crystal & space group & system & theory & remark & result \\
\hline
BiRu$_{2}$Mn & Fm$\bar{3}$m, no. 225 & - & DFT-PBEsol & without LO-TO splitting & ω$_{max}$(Γ) 206 cm⁻¹ \\
La2NiSn3 & Pmm2 & - & DFT-r2SCAN & - & calculated electronic band gap 0.0 eV \\
AlScN$_{2}$ & Pmm2, no. 25 & - & DFT-r2SCAN & - & calculated direct band gap 1.228 eV \\
Cd$_{3}$SnSe$_{2}$Te$_{2}$ & R3m, no. 160 & on the lattice of SnGe3Se2Te2 & DFT-HSE06 & - & calculated electronic band gap 0.0 eV \\